HF attack on Ge(OH)3-OH in water with cleavage of the Ge-O bond, with 3 extra explicit water molecules and 1 M etchant, via an associative route by PBE0-D3(BJ)/SMD//B3LYP-D4 (remark: this method missed its lab check) → Gibbs energy of the reactant complex relative to the separated reactants (25 °C) 16.6 kJ/mol, Gibbs energy of the first transition state relative to the separated reactants (Ge-F forms and 2 H transfers, 25 °C) 39.1 kJ/mol, Gibbs energy of the first intermediate relative to the separated reactants (adduct, 25 °C) 18.5 kJ/mol, Gibbs energy of the second intermediate relative to the separated reactants (adduct, 25 °C) 10.7 kJ/mol, Gibbs energy of the third intermediate relative to the separated reactants (adduct, 25 °C) 6.0 kJ/mol, Gibbs energy of the third transition state relative to the separated reactants (Ge-O breaks, 25 °C) 22.4 kJ/mol
clean amorphous InGaZnO4 surface, surface Zn atom (bonded to 3 O, and to O of the adsorbate; 1.6 Å below the adsorbate-free surface's top heavy atom) beside reacted hexafluoroacetylacetone (enol) (split into C5HF6O2 (on In and Zn) and H (on O)), at a coverage of 0.86/nm² by PBEsol ΔSCF on r2SCAN+rVV10 geometries (remark: its lab check passed, but had no case like this; one small patch, and a learned potential made the glass; its calibration, in a metal, may not carry over; other products may be lower) → core-level Zn 2p3/2 binding energy (from the vacuum level of the adsorbate-free surface, calibrated to one measured line) 1027.36 eV
trisilylamine adsorbed on bare Co(0001), coverage 1.19 per nm², intact by r2SCAN+rVV10 (remark: at best metastable, as a reacted form is lower in r2SCAN+rVV10) → deformation energy of the surface 0.25 eV, deformation energy of the adsorbate 3.95 eV, interaction energy of the deformed adsorbate and surface -8.47 eV, nonlocal dispersion term of the adsorption energy -0.83 eV
4H-carborundum, hydrogen interstitial (H_i) by r2SCAN with HSE06 band edges (remark: a lower state may be missing; the host's gap may be too narrow) → transition level above valence band (+1/-1) 1.82 eV, transition level below conduction band (+1/-1) 1.32 eV
W–O bond cleavage in WO2(OH)-OWO2OH (a cluster model of WO3) by OH⁻ in aqueous solution, 1 further explicit water, etchant at 1 mol/L, hydrolysis by ωB97M-V/SMD//B3LYP-D4 (remark: this method missed its lab check; includes the metal's uptake of water; the metal may hold too few waters; with so few waters the separated reactants lie too high, so the etchant seems too reactive; forms with a further bridge, which can be much lower, were left out) → Gibbs energy of the reactant complex relative to the separated reactants (25 °C) -105.2 kJ/mol, Gibbs energy of the transition state relative to the separated reactants (W-O breaks, 25 °C) -99.6 kJ/mol, Gibbs energy of the product complex relative to the separated reactants (25 °C) -105.1 kJ/mol
unpassivated clean Al0.5Ga0.5N(10-10) surface, reaction NH3(g) → NH2* + H* (dissociative adsorption; NH2 goes to the Ga atom and H to the N atom) at two bonded surface atoms (bare Ga and bare N), lateral cell area of 1.27 nm² by r2SCAN+rVV10 (remark: this method missed its lab check on barriers; one random arrangement of the alloy) → transition-state energy (relative to the separated reactants) -0.82 eV, reverse barrier 1.26 eV
[Cr(H2O)6]³⁺ + H3SiO4⁻ ⇌ [Cr(H3SiO4)(H2O)5]²⁺ + H2O in water, ligand, in any protonation state: silicate by ωB97M-V/SMD//B3LYP-D4 with no outer waters (remark: this method missed its lab check; the method's mean absolute error on like measurements is 8.1 log units) → log10 of the binding constant at 25 °C 20.2, standard Gibbs energy of reaction at 25 °C -115.3 kJ/mol
gas-phase dissociative electron attachment e⁻ + ZrCl3(OMe) → ZrCl3⁻ + OCH3 by r2SCAN-D4//ωB97X-D3(BJ) (remark: not checked against measurements; a ground state's spin is unsure) → thermochemical threshold energy at 0 K 3.54 eV
bare Ru(0001), inhibitor layer of trichloro(propyl)silane (bound by Si(nPr)Cl3 → SiC3H7Cl* + 2 Cl*), 1.57 nm² cell by RPBE//r2SCAN+rVV10 (remark: r2SCAN+rVV10 missed its lab check on layers' densities and losses; the first product reacted further) → reaction energy per added molecule (from 0 to 0.6 per nm²) -1.66 eV, reaction energy per added molecule (from 0.6 to 1.3 per nm²) -1.52 eV, reaction energy per added molecule (from 1.3 to 1.9 per nm²) -0.54 eV
layered hexagonal (held flat) AlN with Nd on 16.7% of the cation sites, stress-free, one quasi-random Al40Nd8N48 cell by HSE06 on r2SCAN+rVV10 geometries (remark: not checked against measurements; 4f levels left out) → highest filled level relative to the wurtzite phase's (aligned at the anions) 0.81 eV, lowest empty level relative to the wurtzite phase's (aligned at the anions) -0.26 eV
O-terminated TiN(111) with 1 ML O on the sites of the next N layer and H on 1/3 of the O atoms, RuO4 adsorbed, slab cell with a surface area of 0.93 nm² by RPBE//r2SCAN+rVV10 (remark: not checked against measurements; includes a rearrangement of the surface) → molecular adsorption energy (negative if bound) -2.31 eV
CoCl2(10-14) with a single CoCl2 unit added, reaction Co(acac)* + Cl* → CoCl(acac)(g) at the added Co atom (originally bonded to 4 Cl), A = 1.49 nm² per surface cell by ωB97M-V//r2SCAN+rVV10 (remark: not checked against measurements) → desorption energy of the etch product 1.83 eV
α-cristobalite SiO2(101) with 4.9 single silanols per nm², surface O atom (bonded to Si, and to Mo of the adsorbate; 0.4 Å below the adsorbate-free surface's top heavy atom) beside the adsorbed product of the step O-H* + MoCl5 → O-MoCl4* + HCl, coverage 0.61 per nm² by HSE06 ΔSCF on r2SCAN+rVV10 geometries (remark: its lab check passed, but had no case like this; the product may have lower forms) → core-level O 1s binding energy (from the vacuum level of the adsorbate-free surface, calibrated to one measured line) 538.61 eV, core-level O 1s binding-energy shift (relative to the substrate's own line) 0.66 eV
the gas-phase dissociative electron attachment e⁻ + Ir(O)H → IrH⁻ + O by r2SCAN-D4//ωB97X-D3(BJ) (remark: not checked against measurements) → thermochemical threshold energy at 0 K 3.84 eV
second transition state in the aqueous cleavage of the Si-Si bond of Si(SiH3)(CH3)(OH)-SiH3 (a cluster model of silicon with carbon) by F⁻, 3 further explicit waters, etchant at 1 mol/L, associative path; at this point: Si-Si breaks by ωB97M-V/SMD//B3LYP-D4 → Si-Si Wiberg bond order (bond to the leaving group) 0.21, intrinsic atomic orbital charge on the central Si 1.38 e, intrinsic atomic orbital charge on the leaving Si -0.25 e
V_O + S near the interface of a-Al2O3 on a-InGaZnO4, 6.4 Å into the a-InGaZnO4 from interface 1 by HSE06 (remark: one site in one model; the defect moves or rebonds away from this site; a lower structure may be missing; its depth differs with its charge; not checked against measurements) → passivation reaction energy (negative if exothermic) exchanging atoms with orthorhombic S8 (Fermi level at mid-gap of amorphous InGaZnO4) 1.29 eV, passivation reaction energy (negative if exothermic) from H2S, releasing H2 (Fermi level at mid-gap of amorphous InGaZnO4) 1.71 eV
gaseous N,N'-di-tert-butylacetamidine (HtBu-amd), C atom (bonded to 3 H and C; C-C 1.52 Å), isolated molecule by r2SCAN+rVV10 → shortest bond length C-H 1.08 Å, longest bond length C-H 1.09 Å
CH3CHCH2(ads) → CH2CHCH2(ads) + H(ads) on Ir(211) at an O precoverage of 3.7 nm⁻², lateral cell area: 1.09 nm² by harmonic transition-state theory on optB88-vdW//rev-vdW-DF2 (remark: the same calculation in rev-vdW-DF2 missed its lab check on clean surfaces' barriers; the barrier may be too high, as the path starts above the reactants' lowest state; any barrier to entering the layer is left out) → log10 of the reaction probability per collision from the gas (300 °C, if the layer doesn't block it) 0.0
zinc blende gallium(III) phosphide in F-43m, tungsten on the gallium site (WGa), net spin moment: 1 μB for charge 0, 0 μB for charge -1 by r²SCAN (remark: such barriers missed their lab check, and real ones can be far lower) → classical capture barrier from the configuration-coordinate curves (electron capture at charge 0) 1.06 eV, Marcus capture barrier (electron capture at charge 0) 1.04 eV
amorphous HfO2 with 6.7 OH per nm², bis(cyclopentadienyl)dimethylhafnium adsorbed on a full inhibitor layer of aniline (bound by aniline + OH* → C6H6N* + H2O; 4.2 per nm²), less one molecule per cell,, 1.19 nm² cell by transition-state theory on HSE06-D3(BJ)//r2SCAN+rVV10 (remark: not checked against measurements; one patch of a glass that a learned potential made; with estimated vibrations) → Arrhenius activation energy of molecular desorption (250 °C) 0.74 eV, log10 of the rate constant of molecular desorption in s⁻¹ (150 °C) 9.0, log10 of the rate constant of molecular desorption in s⁻¹ (250 °C) 10.7, log10 of the rate constant of molecular desorption in s⁻¹ (350 °C) 11.8
bare Mo(110) substrate, ordered monolayer of the alkyne C12H5F17 (R-C≡CH → RCC* + ½ H2, R = 1H,1H,2H,2H-perfluorodecyl), grafting density 2.86 molecules/nm², 1 per simulation cell by rev-vdW-DF2 → number of gauche bonds in the tails 0 per cell, mean number of bonds to the surface 6 per molecule, mean bond length from the molecule's C to the surface's Mo 2.21 Å
δ-ZnCl2(100), reaction Zn* + pyridine(g) → Zn(py)* (py = pyridine) at a top Zn atom (originally bonded to 4 Cl), 1.82 nm² cell by r2SCAN+rVV10 (remark: not checked against measurements) → reaction energy of the ligand's uptake -0.87 eV
gaseous GeF2(OH), name: difluoro(hydroxo)germanium by ωB97M-V//ωB97X-D3(BJ) → change in the cation's energy on relaxing from the neutral's geometry -1.34 eV, change in the anion's energy on relaxing from the neutral's geometry -0.90 eV
amorphous In-Ga oxide (In:Ga = 1:1), In atom (bonded to 6 O at 2.12 to 2.39 Å), defect-free, quenched sample 2 by HSE06 on r2SCAN geometries (remark: such values missed their lab check, which had only other elements; a learned potential made the glass; the sign means little, as η is near 1) → quadrupole coupling C_Q of ¹¹⁵In 199 MHz
the reaction Mo(N(CH3)2)3(NH2)* → Mo(N(CH3)2)2(NH2)* + N(CH3)2* on Mo/N-terminated β-Mo2N(001) by rev-vdW-DF2 (remark: this method puts whole depositions too far uphill) → reaction energy (each species adsorbed separately) -0.12 eV
zinc-blende AlP in F-43m, interstitial Cu, charge +1, no free-carrier scattering by HSE06 (partly with r2SCAN force constants) + T-matrix and Boltzmann transport (remark: the same calculation in r2SCAN missed its lab check on dopants that give free carriers; the defect's scattering is probably a little low) → lattice thermal conductivity at 300 K (1e17 defects/cm³) 105 W/(m K), lattice thermal conductivity at 300 K (1e18 defects/cm³) 101 W/(m K), lattice thermal conductivity at 300 K (1e19 defects/cm³) 83.8 W/(m K), lattice thermal conductivity at 300 K (1e20 defects/cm³) 46.6 W/(m K), lattice thermal conductivity at 300 K (1e21 defects/cm³) 17.7 W/(m K)
gas-phase dissociation MoCl(NMe2)⁺ → Mo(NMe2) + Cl⁺ by ωB97M-V//ωB97X-D3(BJ) (remark: not checked against measurements) → dissociation energy at 0 K 10.67 eV
interfacial Ti at coincident Mo(110)/3C-SiC(111) (Si-terminated), 1 solute per 0.84 nm², 6:5 surface unit cell match, twist angle 19.5°, SiC strain 2.3% and 0.2% by PBEsol (remark: the same calculation in r2SCAN missed its lab check; an idealized interface, with no sites tried inside the SiC; includes a transfer of charge that parted faces wouldn't have) → Rice-Wang change in the work of separation per solute atom (negative if embrittling) (solute on the SiC fracture surface) 0.65 eV
hexagonal pentatitanium trisilicide in P63/mcm, nitrogen interstitial (N_i) by RPBE (remark: not checked against measurements) → formation energy relative to that of N's most stable site (extreme Ti-rich limit, where a native defect costs no energy) 0.00 eV, formation energy relative to that of N's most stable site (extreme Si-rich limit, where a native defect costs no energy) 0.00 eV, formation energy relative to that of N's most stable site (chemical potentials midway between their two extremes) 0.00 eV
gaseous BeCl⁺, singlet, cation of: beryllium monochloride by ωB97X-D3(BJ) → zero-point energy 0.063 eV, harmonic wavenumber 1013 cm-1
gas-phase reaction RhF2(NH2)⁻ → RhF(NH2)⁻ + F by ωB97M-V//ωB97X-D3(BJ) (remark: not checked against measurements) → dissociation energy at 0 K 4.16 eV
polar orthorhombic Hf0.5Zr0.5O2 (space group 29) with cation-site La at 6.25% and compensating O vacancies on 1.56% of the O sublattice, single-domain (111) epitaxial film at -2% in-plane biaxial strain, single Hf15Zr15La2O63 SQS, 1 ∥ long axis, 3 ∥ polarization defined relative to the fluorite phase by r2SCAN+rVV10 → clamped-ion piezoelectric constant e33 0.61 C/m², internal-strain part of the piezoelectric constant e33 -2.85 C/m², clamped-ion elastic constant C33 446 GPa